Computed values

compound, symmetry, theory, remark, mean electron effective mass [m_e]
Ga4AlP5, Imm2, PBEsol, doubtful, 0.35